Computed values

optB88-vdW gives Nb3Ru2Mo2 (R-3m, #166) a N(E) within ~0.2 eV of EF of 0.955 states/eV per atom.

DFT-HSE06 gives Y3MnAl3SiGe (P-6, #174) (spins antiparallel between neighbouring (10-10) planes) a N(E) within ~0.4 eV of EF of 0.348 states/eV per atom and a maximum local spin moment of 3.641 Bohr magnetons.